When an ordered monolayer of the carboxylic acid C9H18O2 (R-COOH → RCOO* + ½ H2, R = octyl) on bare CoSi2(111), ending in a Si-Co-Si trilayer (areal density 3.28 nm⁻², 2-molecule supercell) is calculated with optB88-vdW on rev-vdW-DF2 geometries (remark: not checked against measurements), the grafting energy per molecule from the vapour onto the ungrafted surface (favourable when negative) is -1.82 eV.
When a Zn atom (bonded to 5 O; 3.13 Å from the defect) at interstitial H (charge -1; as H on metal; nearest metals In at 1.8 Å, Zn at 2.1 Å, Ga at 2.7 Å, Zn at 3.1 Å and Ga at 3.5 Å) in a-In–Ga–Zn–O with cation ratio In:Ga:Zn = 3:2:1 is calculated with LAK on r2SCAN geometries (remark: such values missed their lab check; a learned potential made the glass; usually not the lowest form at this charge), the C_Q(⁶⁷Zn) is 16.5 MHz.
When the etch step *Ru + *F → RuF(g) (the Ru is an adatom, and takes F from the terrace) on RuAl(110) surface carrying 1.0 F atoms per nm² on its terrace (cell area 1.00 nm²) is calculated with rev-vdW-DF2//r2SCAN+rVV10 (remark: not checked against measurements; its electronic state is in doubt; r2SCAN+rVV10's magnetism here may be an artefact; the open-shell product is less sure), the Ea,overall (largest rise from any state to a later one, incl. desorption) is 5.90 eV.
We ran GGA-PBEsol on (Ca, Ta):HfO₂, antipolar orthorhombic Pbca, Ca/(all cations) = 6.25%, Ta/(all cations) = 12.5% (fully relaxed, single Hf₂₆Ta₄Ca₂O₆₄ SQS) (remark: not checked against measurements) and found that its smallest pseudocubic lattice constant is 4.991 angstrom, its pseudocubic lattice parameter bpc, with apc ≤ bpc ≤ cpc is 5.052 angstrom and its long-axis lattice parameter of the pseudocubic cell is 5.219 angstrom.
We ran rev-vdW-DF2 on substitutional Nb on the Si site 0.6 Å below the Ni-terminated δ-Ni₂Si(100) surface (crystal axes b, a, c in order of increasing length) (remark: this method missed its lab check on pure metals; the clean slab may be magnetic) and found that its reaction energy ΔE for host + Nb(s) → Nb-substituted host + Si(s) is 1.75 eV.
We ran GGA-PBEsol on (100) cleavage through a layer of substitutional P on Fe sites in Fe (space group Im3̄m, No. 229) (1 P per 4 primitive in-plane unit cells (planar density 3.22 × 10¹⁴ cm⁻²), electrically neutral cell, cleaved between layers initially 1.39 Å apart, P on the relaxed fracture surface) and found that its electron work function (of the face with P) is 3.9 eV.
We ran harmonic transition-state theory on rev-vdW-DF2 on the elementary step HCOOH* → HCO* + OH* over Ru(101̄5) at an (EtCp) precoverage of 1.8 per nm² (A = 1.69 nm²) (remark: this method missed its lab check on clean surfaces' barriers; an adsorbed state may be short-lived) and found that its log10 of the forward rate constant in s⁻¹ at 200 °C is 7.8, its log10 of the forward rate constant in s⁻¹ at 300 °C is 8.8 and its log10 of the forward rate constant in s⁻¹ at 400 °C is 9.4.
We ran GGA-PBEsol on a 3-atom Nb cluster on α-cristobalite SiO2(101) with 4.9 single silanols per nm² (lowest form found, unreacted with the surface) (remark: the same calculation in r2SCAN+rVV10 missed its lab check; may include a change of the surface itself; rests on an intact structure that is metastable against reacting with the surface) and found that its energy gain per atom on clustering of isolated adatoms (positive if clustering is favorable) is 3.10 eV, its ΔE for detaching one adatom to infinite separation on the surface is 4.41 eV and its energy per atom above the bulk-metal reference is 3.56 eV.
We ran r2SCAN+rVV10 on a C atom (bonded to O and 2 C, and to O of the surface) of intact adsorbed hexafluoroacetylacetone (enol) on bare h-La₂O₃(0001) (adsorbate coverage of 0.83 per nm²) and found that its carbon–oxygen bond length is 1.42 angstrom, its smallest bond length d(C–C) is 1.51 angstrom, its largest bonded C–C distance is 1.54 angstrom, its C–O bond length to the surface is 1.40 angstrom and its Δz above the uppermost heavy atom of the adsorbate-free surface is 1.7 angstrom.
We ran HSE06//r2SCAN+rVV10 on hydroxylated anatase TiO2(001), with 4.7 terminal OH per nm², after adsorbing 4.7 HF per nm² (1.28 nm² cell) (remark: a rebuilt layer, which a real surface needn't reach) and found that its shift of the vacuum level from the unmodified surface, relative to the potential deep in the slab is -0.82 eV.
We ran RPBE on rescaled r2SCAN geometries on the Zn_Cu–F_Cu defect pair in Cu (space group Fm3̄m, No. 225) (108-site supercell, pair separation 2.35 Å, lattice-site separation 2.53 Å, 3 common host neighbors) (remark: the same calculation in r2SCAN missed its lab check on indium's pairs in Cu and Ag) and found that its binding energy Eb (positive values indicate an attractive interaction) is 0.104 eV.
When Pd solute in WN (tungsten nitride) (space group Pm3̄m, No. 221) (rich limits from the elemental reference phases or the onset of spontaneous vacancy formation, neglecting secondary compound phases) is calculated with r²SCAN (remark: not checked against measurements), the activation energy for interstitial diffusion at equilibrium under W-rich conditions, referenced to the most stable site is 4.68 eV and the activation energy for interstitial diffusion at equilibrium under N-rich conditions, referenced to the most stable site is 5.41 eV.
When an O atom (bonded to 2 In and 1 Ga; 2.49 Å from the defect) at an O vacancy (charge +2; the missing O was bonded to 1 In, 2 Ga and 1 Zn; nearest metals Zn at 2.2 Å, Ga at 2.3 Å, Ga at 2.3 Å, In at 2.5 Å and Ga at 3.3 Å) in a-In–Ga–Zn–O with cation ratio In:Ga:Zn = 2:3:1 is calculated with r²SCAN (remark: not checked against measurements; a learned potential made the glass; includes a lasting rearrangement of the glass; without the cell's charged background, about 0.2 eV higher per unit of positive charge; with the core hole its sign may differ), the initial-state O 1s core-level binding energy shift relative to the O average in the defect-free film is 0.09 eV and the O 1s binding energy shift in the initial-state approximation, relative to the same atom without the defect is 0.13 eV.
When the Al(CH₃)₂Cl* → Al(CH₃)Cl* + CH₃* step on Al-terminated Al₃Ti(110) already holding 3.6 N(CH₃)₂* per nm² (A = 1.4 nm²) is calculated with RPBE//rev-vdW-DF2 (remark: the layer rearranges into a higher form than its reference, and a lower one may exist; no saddle, as the path falls straight to the products), the E_max(proposed path) − E(gas-phase reactant) is 1.29 eV.
We ran RPBE on rescaled PBEsol geometries on a free-standing 1.2 nm thick (111) film of Ni (space group Fm-3m) (6 atomic layers) and found that its N(EF) is 1.77 states/(eV atom).
We ran PBEsol ΔSCF on r2SCAN+rVV10 geometries on a Ti atom (in Cl3Ti; bonded to 3 Cl, and to 3 Ir of the surface) of the adsorbed product of the step TiCl4 → TiCl3* + Cl* on bare Ir(111) (coverage 0.98 per nm²) (remark: its lab check passed, but had no case like this; its calibration, in a metal, may not carry over; the product may have lower forms; less sure for a transition metal in a compound) and found that its Ti 2p3/2 binding energy (referenced to the Fermi level, calibrated to one measured line) is 455.06 eV.
When the band of the C-H stretch of CH3 bonded to N (the higher in wavenumber of 2 such; one mode per cell) at the reacting site after the step Hf(NEtMe)4 → Hf(NEtMe)3* + NEtMe* on clean p(2×2)-reconstructed Ge(100) surface with asymmetric dimers (simulation cell of 1.3 nm²) is calculated with GGA-PBEsol (remark: another conformer than in r2SCAN+rVV10; the product may have lower forms), the harmonic wavenumber is 2834 cm⁻¹.
We ran LAK on r2SCAN geometries on an O atom (bonded to 1 In, 1 Ga and 2 Zn; 3.59 Å from the defect) at an O vacancy holding one H (charge -1; as H on metal; the missing O was bonded to 2 Ga and 2 Zn; nearest metals Ga at 1.6 Å, Zn at 1.7 Å, Zn at 2.0 Å, Ga at 2.5 Å and Zn at 3.4 Å) in a-InGaZnO₄ (cooling rate 3 K/ps) (remark: such values missed their lab check; a learned potential made the glass; it may ionize in a larger cell; metals trap two of the electrons, and in HSE06 such forms are almost never as stable as charge +1; the sign means little, as η is near 1) and found that its ¹⁷O NMR quadrupolar coupling parameter C_Q is -1.65 MHz.
When the reaction Hf(N(CH3)2)2CpN* → Hf(N(CH3)2)CpN* + N(CH3)2* on Hf/N-terminated HfN(100) is calculated with rev-vdW-DF2 (remark: this method missed its lab check), the intrinsic activation energy of the surface step, from the adsorbed reactant is 0.35 eV.
We ran LAK on r2SCAN geometries on an O atom (bonded to 3 In and 1 Zn; 3.78 Å from the defect) at interstitial H (charge +1; as a hydroxyl; nearest metals Zn at 2.3 Å, In at 2.6 Å, In at 2.7 Å, In at 2.8 Å and In at 3.0 Å) in amorphous InZnO_x (In/Zn = 2/1) (remark: such values missed their lab check; a learned potential made the glass) and found that its ¹⁷O NMR quadrupolar coupling parameter C_Q is 2.51 MHz.
When the reaction GaCH3(g) + NH2* → NH(GaH(CH3))* (insertion in a surface bond) at a surface In atom on H-passivated InN(0001), except at the reaction site (75% H coverage of the top-layer atoms, H bonded to a neighbouring In, lateral cell area 1.30 nm²) is calculated with r2SCAN+rVV10 (remark: not checked against measurements; the path was followed in a higher electronic state; the surface rearranged as it relaxed), the saddle-point energy relative to the separated reactants is -1.06 eV and the Ea,rev is 0.76 eV.
We ran r2SCAN molecular dynamics on one impact of a neutral 25 eV Ar atom on hydroxylated monoclinic HfO₂(1̄11) with 2.3 terminal OH and 2.3 bridging OH per nm² (normal incidence, b = 0.89 Å and 1.97 Å to O atoms at 1.8 Å and 1.3 Å below the top respectively, Ts = 0 K, depth counted from the highest atom of the host, positive below) (remark: the total energy wasn't well conserved; one trajectory, not a mean) and found that its projectile kinetic energy at 37.8 fs is 2.72 eV, its projectile kinetic energy at 52.5 fs is 2.80 eV, its projectile kinetic energy at 94.5 fs is 2.88 eV, its projectile kinetic energy at 111 fs is 2.80 eV, its projectile kinetic energy at 127.5 fs is 2.91 eV and its projectile kinetic energy at 160.5 fs is 2.95 eV.
We ran ωB97X-D3(BJ) on the gas-phase abstraction Ti(CH3CH(CH3)O)4 + CH3 → Ti(CH3CH(CH2)O)(CH3CH(CH3)O)3 + CH4 and found that its activation entropy ΔS‡ at 298 K and 1 bar for the doublet pathway from isolated reactants is -147.2 J/(mol K) and its ΔZPE‡ (doublet, relative to separated reactants) is -2.2 kJ/mol.
When an O atom (bonded to 4 In; 3.16 Å from the defect) at interstitial H (charge -1; as H on metal; nearest metals Zn at 1.9 Å, In at 1.9 Å, In at 2.1 Å, In at 3.1 Å and In at 3.2 Å) in a-In–Ga–Zn–O with cation ratio In:Ga:Zn = 3:1:1 is calculated with HSE06 on r2SCAN geometries (remark: such values missed their lab check; a learned potential made the glass; usually not the lowest form at this charge; includes a lasting rearrangement of the glass), the ¹⁷O NMR quadrupolar coupling parameter C_Q is 4.20 MHz.
We ran RPBE on Al substituting for Mo at the coincidence interface of tetragonal MoSi₂(110) with Ru(0001) (solute coverage 1 atom per 1.24 nm², 7:19 coincidence cell, 4.2° rotation, Ru strained 1.6% and 1.3%) (remark: not checked against measurements; an idealized interface, with no sites tried inside the Ru; a lower structure may exist; a lower, rearranged form isn't counted) and found that its segregation energy at the most stable site, relative to a substitutional site in bulk MoSi₂ (negative = favorable segregation) is -2.16 eV.
When HF₂⁻-mediated Si–Ge bond scission in the SiGe model cluster Si(OH)F₂-GeH₃ in water (1 M etchant, 3 more waters treated explicitly, associative channel) is calculated with PBE0-D3(BJ)/SMD//B3LYP-D4 (remark: this method missed its lab check), the first transition-state free energy referenced to the reactants at infinite separation (silicon–fluorine bond formation, 25 °C) is 21.7 kJ/mol, the ΔG of the first intermediate (adduct) vs. separated reactants at 25 °C is 1.8 kJ/mol, the ΔG‡ of TS2 measured from the separated reactants at 25 °C (Si–F formation with 4 H transfers) is 41.8 kJ/mol, the ΔG(separated reactants → adduct Int2) at 25 °C is -3.8 kJ/mol, the Gibbs free energy change from the isolated reactants to transition state 3 (silicon–germanium bond scission) at 25 °C is 37.8 kJ/mol and the G(Int3) − G(separated reactants) at 25 °C (Int3: bond cleaved, new group on the centre) is 14.0 kJ/mol.
When diffusion of the pair of substitutional Si and a vacancy on Ni sites along the Σ3 (112)[11̄0] symmetric tilt grain boundary in CsCl-type NiAl is calculated with GGA-PBEsol (remark: not checked against measurements; the defect's lowest form includes an antisite, and might come apart; a path might leave an antisite behind; a lower path may exist), the migration energy barrier in the [11̄0] direction is 2.21 eV, the migration energy barrier in the [111̄] direction is 2.66 eV, the minimum migration barrier over directions, relative to the bulk value is -0.17 eV and the migration barrier in the easiest direction minus the bulk's, plus the segregation energy is -0.88 eV.
When the band of the C-C stretch of CH bonded to two C and W (mixed with the bend of CH bonded to two C and W; the higher in wavenumber of 2 such; 2 modes per cell) at the reacting site after the step RuCp2 → Ru(C5H5)* + C5H5* on bare tungsten (110) substrate (simulation cell of 1.1 nm²) is calculated with r2SCAN+rVV10 (remark: such values missed their lab check in r2SCAN+rVV10; the product may have lower forms), the harmonic vibrational frequency (intensity-weighted average) is 1219 cm⁻¹ and the ν̃_harm with H replaced by ²H is 1176 cm⁻¹.
We ran r²SCAN on substitutional vanadium on the Zn site in zinc-blende ZnS (space group F4̄3m, No. 216) (global-minimum configuration found for each charge state) (remark: not checked against measurements) and found that its relaxation volume of the defect with charge 0 is 4.6 Å3, its dE_f/dε for biaxial strain in the (001) plane, tension positive, q = 0 is -18 meV/%, its strain derivative of the defect formation energy for uniaxial stress along [110] (tensile strain positive), charge state 0, minimum over defect orientations is -18 meV/% and its strain derivative of the defect formation energy for uniaxial stress along [110] (tensile strain positive), charge state 0, maximum over defect orientations is 0 meV/%.
We ran PW6B95-D3(BJ)//ωB97X-D3(BJ) on the reactant complex of the gas-phase protolysis TaBr5 + PH3 → Ta(PH2)Br4 + HBr (singlet) (remark: not checked against measurements) and found that its ΔH_298 with respect to the isolated reactants is -70.2 kJ/mol.
When the Fᵢ–Oᵢ pair in diamond cubic Si (μ_tot(q = 0) = 1 μB, μ_tot(q = -1) = 0 μB, q = 0 in a metastable atomic configuration) is calculated with HISS (remark: one charge is never the lowest (negative U); such barriers missed their lab check, and real ones can be far lower), the ΔEb for electron capture, q = 0 (classical, from potential energy curves along the configuration coordinate) is 0.08 eV.
We ran DD-r2SCAN on substitutional As on the Si site complexed with substitutional vanadium on the Si site in 4H-SiC (global-minimum configuration found for each charge state) (remark: not checked against measurements) and found that its relaxation volume of the defect with charge 0 is 7.9 Å3, its dE_f/dε for biaxial strain in the (001) plane, tension positive, q = 0 is -239 meV/%, its strain derivative of the defect formation energy for uniaxial stress along [100] (tensile strain positive), charge state 0, minimum over defect orientations is -96 meV/% and its strain derivative of the defect formation energy for uniaxial stress along [100] (tensile strain positive), charge state 0, maximum over defect orientations is -95 meV/%.